{"compound": "amorphous HfO2 surface bearing 6.7 OH groups per nm²", "system": "reaction O-[C4H12NSi]* + MoCl5 → O-MoCl4* + [C4H12NSi]Cl at a full inhibitor layer of bis(dimethylamino)dimethylsilane (bound by SiMe2(NMe2)2 + H* → SiC4H12N* + C2H7N; 1.7 per nm²), less one molecule per cell,, 1.19 nm² cell", "method": "HSE06-D3(BJ)//r²SCAN+rVV10", "remark": "not checked against measurements; one patch of a glass that a learned potential made", "transition-state energy referenced to the reactants at infinite separation [eV]": -0.31, "reaction energy to the adsorbed products, relative to the separated reactants [eV]": -1.07, "overall reaction energy, separated reactants to separated products [eV]": -0.97}
{"compound": "clean tungsten (110) surface", "system": "reaction [C4H9S]* + Hf(MeCp)2Me(OMe) → Me* + [C4H9S]Hf(MeCp)2(OMe) (Hf(MeCp)2Me(OMe) = methoxo(methyl)bis(methylcyclopentadienyl)hafnium) at a full inhibitor layer of butanethiol (bound by BuSH → C4H9S* + ½ H2; 6.1 per nm²), 1.48 nm² cell", "method": "r²SCAN+rVV10", "remark": "not checked against measurements; an inhibitor lifts off the surface, over an unknown barrier; from a constrained structure, not a true saddle", "transition-state energy referenced to the reactants at infinite separation [eV]": 8.21, "surface reaction barrier starting from the adsorbed state [eV]": 8.78}
{"compound": "bare (100) face of TiN", "system": "reaction Ru(EtCp)(NC4H4) → C11H12NRu* + H* (by C-H scission, on the surface's metal atoms; Ru(EtCp)(NC4H4) = (ethylcyclopentadienyl)(pyrrolyl)ruthenium) at a full inhibitor layer of acetic acid (bound by AcOH → C2H3O2* + ½ H2; 5.6 per nm²), less one molecule per cell,, 1.78 nm² cell", "method": "r²SCAN+rVV10", "remark": "not checked against measurements; from a constrained structure, not a true saddle", "transition-state energy referenced to the reactants at infinite separation [eV]": 0.35, "change in transition-state energy on inhibition, inhibited minus uninhibited, most favourable site on each surface [eV]": 0.88}